Calculations on splitting of Al(CH2CHCH2)(CH3)2* into Al(CH3)2* + CH2CHCH2* on the mixed aluminum/iridium-terminated IrAl(110) surface with r2SCAN+rVV10//rev-vdW-DF2 (remark: this method puts whole depositions too far uphill) yield a reaction energy with each species adsorbed separately of -0.35 eV.

With RPBE//rev-vdW-DF2, we obtain for CH3N(CH2)CH2(ads) → CH3N(CH)CH2(ads) + H(ads) on the Ni(111) surface (remark: not checked against measurements) a reaction energy with each species adsorbed separately of -0.08 eV.

Calculations on Al(CH3)Cl2(ads) → Al(CH3)Cl(ads) + Cl(ads) on the Rh(211) surface with optB88-vdW//rev-vdW-DF2 (remark: this method puts whole depositions too far uphill) yield a reaction energy with each species adsorbed separately of -0.35 eV.

Calculations on the reaction O-[C4H12NSi]* + MoOCl4 → O-MoCl4(O[C4H12NSi])* at a full inhibitor layer of bis(dimethylamino)dimethylsilane (bound by SiMe2(NMe2)2 + H* → SiC4H12N* + C2H7N; 2.1 per nm²) on a-SiO2 (4.1 OH/nm²) (simulation cell cross-section 1.45 nm²) with rev-vdW-DF2//r2SCAN+rVV10 (remark: not checked against measurements; one patch of a glass that a learned potential made; the slab has a lower form) yield a reaction energy to the adsorbed products, relative to the separated reactants of 0.08 eV.

With r2SCAN+rVV10//rev-vdW-DF2, we obtain for N atom transfer from adsorbed CHCHN to the Si-terminated NiSi2(111) surface, leaving C2H2* (remark: not checked against measurements) a reaction energy with each species adsorbed separately of 1.35 eV.

With optB88-vdW//rev-vdW-DF2, we obtain for the reaction AlCpCl* → Al(Cp)* + Cl* on Al/Rh-terminated RhAl(110) (remark: this method puts whole depositions too far uphill) a reaction energy with each species adsorbed separately of 0.06 eV.

Calculations on the etch step (*Si)SiHCl2 + H(g) → *Si• + SiH2Cl2(g) (H• breaking the last Si-Si back bond) on Si(111) covered by 1 ML H (one per top Si atom) (1.15 nm^2 surface supercell) with HSE06-D3(BJ)//r2SCAN+rVV10 with a CCSD(T) cluster correction (remark: not checked against measurements) yield a ΔEr from isolated reactants to desorbed products of -0.83 eV, a ΔE from separated reactants to adsorbed products, prior to desorption of -1.16 eV and a product desorption energy of 0.34 eV.

With RPBE//rev-vdW-DF2, we obtain for the reaction Ti(CH3CH(CH3)O)4(NH3)* → Ti(CH3CH(CH3)O)4* + NH3* on N/Ti-terminated TiN(100) (remark: this method puts whole depositions too far uphill) a reaction energy with each species adsorbed separately of -0.58 eV.

Calculations on surface decomposition of CH2CHCH2* to CH2CCH2* + H* on the Al termination of θ-CuAl2(001) with r2SCAN+rVV10//rev-vdW-DF2 (remark: not checked against measurements) yield a reaction energy with each species adsorbed separately of 0.40 eV.

With optB88-vdW//rev-vdW-DF2, we obtain for the reaction TaF2* → TaF* + F* on Al-terminated Al3Ta(110) (remark: this method puts whole depositions too far uphill) a reaction energy with each species adsorbed separately of 0.19 eV.

Calculations on the reaction TiBr4* + Al* → TiBr3* + AlBr* on Al-terminated γ-TiAl(110) with RPBE//rev-vdW-DF2 (remark: this method puts whole depositions too far uphill; may include the slab's own magnetism) yield a reaction energy with each species adsorbed separately of -0.79 eV.

Calculations on the reaction cyclo[C(C(C)(CH2))CHCC(C)CHCH]* → CH2C(C)C(CHC)CHCHCC* on Ru(10-11) with RPBE//rev-vdW-DF2 (remark: not checked against measurements) yield a reaction energy with each species adsorbed separately of -0.50 eV.

Calculations on the reaction TaI5* + SiI3* → TaI4* + SiI4* on Si-terminated TaSi2(10-12) with rev-vdW-DF2 (remark: this method puts whole depositions too far uphill) yield a reaction energy with each species adsorbed separately of 0.41 eV.

Calculations on splitting of CHCHC* into CHC* + CH* on the mixed aluminum/scandium-terminated Al3Sc(111) surface with rev-vdW-DF2 (remark: not checked against measurements) yield a reaction energy with each species adsorbed separately of 0.67 eV.

With rev-vdW-DF2//r2SCAN+rVV10, we obtain for the reaction AcOH → C2H3O2* + H* (by C-H scission; AcOH = acetic acid) on bare Pt(111) (1.07 nm² cell) (remark: not checked against measurements; its electronic state is in doubt) an annealed-surface reaction energy, separated reactants to adsorbed products of -0.57 eV.

With rev-vdW-DF2, we obtain for the reaction CH3CH2C* → CH3CHC* + H* on Ru/Si-terminated CsCl-type RuSi(110) (remark: not checked against measurements) a reaction energy with each species adsorbed separately of -0.01 eV.